First-principles data

With PET-MAD-S 1.6 (machine-learned potential), we obtain for SnBiAs3S7 [#8] an energy of formation of -0.20 eV/atom.

Calculations on neutral Sr on the Ga site in Sr3GaO [#221] (40-atom cell) with HISS yield a density of states within about 0.4 eV of the Fermi level of 0.469 states/eV per atom.

With AM05, we obtain for ZrNi3Zn2 [#164] a density of states within about 0.4 eV of the Fermi level of 0.645 states/eV per atom.

Calculations on Pt substituting for Mn in Ba3Mn2WO9 [P-3m1] (1 in 4) with PBEsol yield a substitution energy of 3.87 eV.

With PBEsol+DMFT, we obtain for the (10-10) surface of CrFe3Sb4 [P-3m1] (3.4 Å film) a largest lasting moment of a d shell in the paramagnet of 4.240 μB and a largest instantaneous moment of a d shell of 4.332 μB.

With r²SCAN+D3(BJ), we obtain for Mg2Ga2S5 [#12] a volume of 19.8 Å³/atom.

Calculations on the K2HOBr(100) surface [#11] (12.6 Å film) with LDA yield an ionization energy of 4.76 eV.

With SOGGA, we obtain for Sc2C [#164] a density of states within about 0.2 eV of the Fermi level of 0.904 states/eV per atom and a mean Fermi velocity of 2.132 10⁵ m/s.

With r2SCAN, we obtain for the Hf3Ti2C2N3(010) surface [#44] (8.9 Å film) a surface energy of 1.61 J/m2.

With GW (G0W0@r²SCAN), we obtain for the ordered Si0.5Sn0.5(001) surface [#95] (4.5 Å film, hydrogen-capped) a computed smallest direct gap of 4.240 eV.

Calculations on the neutral Cu interstitial in NaAlPH [#186] (72-atom cell) with PBEsol+D3(BJ) (remark: doubtful) yield a net spin moment of the cell of 0.003 μB and a largest spin moment on one atom of 0.000 μB.

With LDA, we obtain for P at the Se position in a sheet of ZrSn2Se6 (1 in 24) a work function of 5.99 eV.

Calculations on a neutral H interstitial in LiCaN [P42/mmc] (24-atom cell) with r²SCAN+rVV10 (remark: doubtful) yield a net spin moment of the cell of 0.111 μB and a largest spin moment on one atom of 0.006 μB.

Calculations on Ru substituting for Co in C15 TaCo2 [Fd-3m] (1 in 16) with PBEsol+DMFT yield a largest lasting moment of a d shell in the paramagnet of 0.296 μB and a largest instantaneous moment of a d shell of 1.521 μB.

Calculations on Cs2Bi2O5 [#1] with AM05 (remark: doubtful: a reported test of magnetic order or of stability may not show what is said of it) yield an energy of formation of -1.24 eV/atom.

With rVV10, we obtain for P at the Se position (site 2 of 4) in ordered In0.25Ga0.75Se [#25] (1 in 16) a substitution energy of 1.37 eV.

Calculations on β-MoB2 [#166] with HSE06 yield a density of states within about 0.4 eV of the Fermi level of 0.247 states/eV per atom.

With HSE06, we obtain for neutral Al on the In site (site 1 of 3) in In5AlAs6 [#146] (24-atom cell, from the pure elements) (remark: doubtful: it includes the strain energy of another functional's geometry) a defect formation energy of -0.48 eV.

With PBEsol, we obtain for Zn6GeO8 [#225] (remark: doubtful) a lattice constant a of 8.510 Å.

Calculations on Ti substituting for Rh in AcRhH6 [R-3m] (1 in 4) with r²SCAN+rVV10 yield a substitution energy of 2.07 eV.

Calculations on Ge at the As position in AsNbO4 [#4] (1 in 4) with HSE06 yield a computed widest gap near the Fermi level of 2.269 eV, a computed gap between filled and empty levels of 2.269 eV, a net spin moment of the cell of 1 μB and a largest spin moment on one atom of 0.151 μB.

Calculations on ordered PtNiGe1.25Si0.75 [#8] with HISS yield a density of states within about 0.4 eV of the Fermi level of 0.227 states/eV per atom.

With r2SCAN, we obtain for the HfNi2B2(100) surface [#139] (5.1 Å film) a surface energy of 3.24 J/m2.

Calculations on ZrTi2Nb6 [C2/m] with PBEsol yield an elastic Debye temperature of 234.7 K.

Calculations on Mg2Al2S2Se3 [#164] with r²SCAN+D3(BJ) yield a volume of 21.8 Å³/atom.

With HISS, we obtain for the NiAgCu2(11-20) surface [#160] (7.9 Å film) a net moment of 0.24 μB/atom.

Calculations on ordered Sn0.5Si0.1Ge0.4 [#8] with PBEsol yield a volume of 28.2 Å³/atom.

Calculations on ordered Ba0.5Sr0.5LaNiO4 [#38] with PET-OMAD-S (machine-learned potential) yield a bulk modulus of 132 GPa.

With LAK, we obtain for the neutral O interstitial in LiCaGaF6 [#149] (27-atom cell, from the pure elements) (remark: doubtful: it includes the strain energy of another functional's geometry) a defect formation energy of 2.59 eV.

With r²SCAN+D3(BJ)-ATM, we obtain for the neutral H interstitial in Rb2P3 [#69] (30-atom cell) a net spin moment of the cell of 1 μB and a largest spin moment on one atom of 0.129 μB.

With HSE06, we obtain for a neutral S interstitial in SrSnS3 [Cmcm] (30-atom cell) a computed widest gap near the Fermi level of 1.285 eV and a computed gap between filled and empty levels of 1.285 eV.

With r²SCAN+SOC, we obtain for Pd8AgGa2 [#12] (remark: doubtful: it includes the strain energy of another functional's geometry) an energy of formation of -0.37 eV/atom.